r²SCAN+rVV10 run on Zn- and Mo-codoped o-ZrO2 (Pca2₁), Zn at 6.25% and Mo at 6.25% of the cation sublattice, no applied stress, one quasirandom Zr28Zn2Mo2O64 supercell, single-domain homogeneous reversal by way of the T phase (P4_2/nmc) (remark: the tetragonal structure is distorted) finished: mean travel of the anions relative to the cations = 0.547 Å, effective charge of an anion over its travel = -2.00 e
PBEsol ΔSCF on r²SCAN geometries run on baddeleyite (ZrO2), chlorine–germanium complex (Cl_{O}–Ge_{Zr}), charge -1, on the O site with 3 Zr at 2.05 to 2.16 Å, atom: Zr with 6 O at 2.07 to 2.22 Å and 1 Cl at 2.40 Å, 2.4 Å from the defect (remark: such values missed their lab check, which had only other elements; less sure, as charge may have moved towards the hole) finished: core-level Zr 3d binding-energy shift (relative to the perfect crystal) = -0.44 eV
ωB97M-V//r²SCAN+rVV10 run on fluorinated (-111) facet of m-ZrO2 carrying 18.0 F per square nanometre, reaction Zr* + F* + Htfac(g) → Zr(tfac)* + HF(g) (tfac = trifluoroacetylacetonate) at a top Zr atom (originally bonded to 6 F; already out on the surface, 6.4 Å from its lattice site), restructured surface, 1.33 nm² supercell (remark: not checked against measurements; the surface has many rebuilt forms, and lower ones may exist; the surface is metastable, as it has a lower form) finished: reaction energy of the ligand's uptake = -1.17 eV
TASK on r²SCAN+rVV10 geometries run on a shorted capacitor of wurtzite Al0.67Sc0.33N (0001) between Mo(110) electrodes, 8 cation planes thick, ordered alloy with zigzag chains of the rarer cation, bcc Mo strained to fit the film, single domain, with Y in place of all the outermost cations at its top interface (remark: not checked against measurements; an interface reacted; carriers spilled into the film in r2SCAN+rVV10, so barriers and fields reflect a pinned band edge, not the interface; such voltages were far off in lab checks, mostly with the wrong sign) finished: built-in voltage (top electron barrier minus bottom, at zero displacement field) = -0.68 V